Compound	Space group	System	Theory	Remark	Volume change [%]
Cr1 Mo2 N4 Ta1	P3m1	under an applied pressure of 6 GPa	PBEsol	doubtful	-1.569
MnMoN2	P-6m2	at 9 GPa	PBEsol	-	-2.543
Hf1 Li8 O6	R3̄	under an applied pressure of 9 GPa	PBEsol	-	-7.254
ordered CoGe₀.₂₅Si₀.₇₅	R3	under an applied pressure of 3 GPa	PBE	-	-1.421